Calculated properties

| Crystal | Space group | Case | Method | Remark | Result |
|---|---|---|---|---|---|
| amorphous In-Ga-Zn oxide (In:Ga:Zn = 3:2:1) | - | O atom (bonded to 2 In and 2 Ga; 3.66 Å from the defect) at an O vacancy holding one H (charge +1; as H on metal; the missing O was bonded to 1 In, 1 Ga and 1 Zn; nearest metals Ga at 1.8 Å, In at 2.1 Å, Zn at 2.3 Å, Ga at 3.1 Å and In at 3.7 Å) | HSE06 on r2SCAN geometries | such values missed their lab check; a learned potential made the glass | C_Q(¹⁷O) 2.91 MHz |
| HCOOH* dissociation to COOH* + H* on CO/Ir(211) with 9.1 CO species/nm² | - | cell cross-section 1.09 nm^2 | rev-vdW-DF2 | this method missed its lab check on clean surfaces' barriers; the clean surface's value is doubtful | change in apparent activation energy relative to the clean surface, both measured from the gas phase 1.14 eV |
| ZnGaInO<sub>4</sub> | P2/m | complex of a magnesium dopant on a zinc site and a zinc vacancy, cation-ordered cell, M = 1 μB at charge +1, M = 0 μB at charge 0 | DD-r2SCAN | one charge is never the lowest (negative U); such values missed their lab check | vertical luminescence energy for conduction-band electron capture, initial defect charge +1 0.56 eV; optical ionization energy (vertical) for electron detrapping from charge 0 3.66 eV; vertical transition energy for radiative hole capture, initial charge state 0 0.42 eV; vertical optical ionization energy, hole to the valence band, initial charge state +1 3.53 eV |
| (101)-oriented alpha-cristobalite SiO<sub>2</sub> with 4.9 Q3 Si-OH surface sites per nm² | - | band of the symmetric Si-C stretch of CH3 bonded to Si (one mode per cell) at the reacting site after the step O-H* + SiMe3(NEt2) → O-SiMe2(NEt2)* + CH4, supercell cross-section 1.6 nm² | PBEsol | the product may have lower forms | average interatomic distance in the bonds that stretch 1.859 angstrom |
| MgZn7Se8 | F-43m | Cr on Mg's site, an ordered alloy | r²SCAN | - | number of unpaired spins in charge state +2 2; number of unpaired spins in charge state +1 3; number of unpaired spins in charge state 0 4; number of unpaired spins in charge state -1 5; on-site magnetic moment of Cr in the +2 charge state, integrated over the PAW sphere 2.40 μB; on-site magnetic moment of Cr in the +1 charge state, integrated over the PAW sphere 2.91 μB |
| shorted metal/AlN/metal structure ((0001)-oriented wurtzite film, Ru(0001) electrodes) | - | 8 cation planes thick, hcp Ru strained to fit the film, abrupt single-domain model, with 1/3 N removed for each outermost cation at its top interface, polarized toward the top interface | LDA on r2SCAN+rVV10 geometries | not checked against measurements; a band edge may be pinned at the Fermi level; sensitive to the k-mesh in the reference capacitor | Δ(E<sub>CBM</sub> − E<sub>F</sub>) at the top interface relative to the stoichiometric termination -2.56 eV |
| CHOH on acac-precovered Rh(111) (1.9 acac/nm²) | - | 1.57 nm² cell, acac: acetylacetonate | r2SCAN+rVV10//rev-vdW-DF2 | the same calculation in rev-vdW-DF2 missed its lab check on clean surfaces; the slab's lower magnetic state isn't used | formation energy E<sub>f</sub> with respect to gaseous CH<sub>4</sub>, H<sub>2</sub>O and H<sub>2</sub> 1.14 eV |
| amorphous In-Ga-Zn-O (In:Ga:Zn = 1:2:1) | - | In atom (bonded to 6 O at 2.07 to 2.50 Å), no defects, quench #6 | r2SCAN with semicore states | such values missed their lab check, which had only other elements; a learned potential made the glass | C_Q (e²qQ/h) of ¹¹⁵In 410 MHz |
| clean, symmetrically dimerized (2×1) diamond(100) surface | - | surface C atom (bonded to 3 C, and to Cl of the adsorbate; 0.1 Å above the adsorbate-free surface's top heavy atom) beside intact adsorbed HfCl4, coverage 0.99 × 10¹⁴ cm⁻² | r2SCAN+rVV10 | a lower magnetic state wasn't used | length of the shortest carbon–carbon bond 1.52 angstrom; d<sub>max</sub>(C–C) 1.60 angstrom; C(surface)-Cl(adsorbate) bond distance 1.84 angstrom |
| Sr/Ge co-substituted wurtzite AlN with cation-site fractions of 25% Sr and 25% Ge | - | zero external stress, random alloy modelled by one Al<sub>24</sub>Sr<sub>12</sub>Ge<sub>12</sub>N<sub>48</sub> SQS | r²SCAN | the same calculation in r2SCAN+rVV10 missed its lab check | electromechanical coupling coefficient k_t² 1.3 % |
| AlN:S (P6₃mc) with [S] = 6.7×10²⁰ cm⁻³ (1.39% of N sites) | - | supercell with periodic neutral dopants, lattice constants from r2SCAN for the undoped host, m site, no spin-orbit | LAK on r2SCAN geometries | not checked against measurements | doping-induced shift of the lowest sublevel of the split conduction band edge (majority spin) -1.375 eV; share of spectral weight held by the lowest level resulting from the splitting of the majority-spin CBM 9 %; doping-induced conduction band edge shift ΔE<sub>c</sub> for the second split level from the bottom (majority spin) 0.086 eV; majority-spin spectral weight of the second-lowest level of the split bottom of the conduction band 87 % |
| germanium dangling bond with two Ge neighbors and one O neighbor, near the interface between Ge(001) and GeO<sub>2</sub> | - | 0.9 Å into the Ge from interface 1, total charge 0, reaction: Ge• + HF → Ge-F + H | LC-ωPBE | one path at one site in one model; the path dips below its end; not checked against measurements | final-state energy, E<sub>FS</sub>, with the bare neutral dangling bond and HF in the gas phase as the energy zero 1.28 eV |
| outward diffusion of F at the Si-terminated tetragonal MoSi2(112) surface | - | the most weakly bound atom of an adsorbed layer of 4.8 F atoms/nm² (4 per cell), with the others left on the surface, from its most stable site 2.15 to 4.3 Å deep to that up to 2.15 Å deep | RPBE on rescaled rev-vdW-DF2 geometries | not checked against measurements; metastable, as a structure with a displaced host atom lies lower; not the effective barrier, as the route passes a lower minimum that would trap the atom | transition-state energy relative to the initial state, excluding zero-point energy 1.12 eV |
| amorphous In-Zn oxide (In:Zn = 2:1) | - | O atom (bonded to 2 In and 2 Zn; 2.47 Å from the defect) at interstitial H (charge -1; as H on metal; nearest metals In at 1.8 Å, Zn at 2.2 Å, Zn at 2.5 Å, In at 2.7 Å and In at 3.0 Å) | r²SCAN | such values missed their lab check; a learned potential made the glass; usually not the lowest form at this charge; includes a lasting rearrangement of the glass | C_Q(¹⁷O) -1.88 MHz; electric field gradient asymmetry parameter 0.64 |
| overall reaction CoH(PF<sub>3</sub>)<sub>4</sub> (g) + 2 O<sub>2</sub> (g) → Co (s) + 4 POF<sub>3</sub> (g) + 1/2 H<sub>2</sub> (g) | - | - | RPBE//rev-vdW-DF2 | this method missed its lab check, putting depositions too far uphill | reaction energy (electronic) -8.86 eV; reaction Gibbs energy at 200 °C with all gaseous species at partial pressures of 1 bar -9.73 eV; reaction Gibbs energy at 300 °C with all gaseous species at partial pressures of 1 bar -9.90 eV; reaction Gibbs energy at 400 °C with all gaseous species at partial pressures of 1 bar -10.06 eV |
| beta-Si<sub>3</sub>N<sub>4</sub> | P6<sub>3</sub>/m | complex of an oxygen dopant on a nitrogen site and the hydrogen interstitial, N sublattice position coordinated by 3 Si atoms, mean separation 1.73 Å, total spin magnetization 0 μB (charge state +2), 1 μB (charge state +1) | DD-r2SCAN | one charge is never the lowest (negative U); the pair isn't bound at some charges; the carrier changes its orbital on the way; such barriers missed their lab check, and real ones can be far lower | classical hole capture barrier at charge +1 from the configuration coordinate diagram 1.85 eV; Marcus barrier height for hole trapping at the defect with charge +1 0.89 eV |